{"formula": "wz-GaN with a cation-site Sc concentration of 25%", "case": "(0001) film, εxx = εyy = +1%, single SQS cell (Ga36Sc12N48), lowest unconstrained switching pathway found, 48 f.u. switched", "xc": "r2SCAN", "remark": "not checked against measurements", "switching barrier [meV per formula unit]": 86.8}
{"formula": "loss of one H atom from adsorbed CNH2 to the Ru(10-15) surface, leaving CNH* and H*", "xc": "harmonic transition-state theory on optB88-vdW//rev-vdW-DF2", "remark": "the same calculation in rev-vdW-DF2 missed its lab check on barriers", "log10 of the forward rate constant in s⁻¹ (200 °C)": 5.9, "log10 of the forward rate constant in s⁻¹ (300 °C)": 7.1, "log10 of the forward rate constant in s⁻¹ (400 °C)": 8.0, "log10 of the backward rate constant in s⁻¹ (300 °C, per site at unit coverages)": -0.3}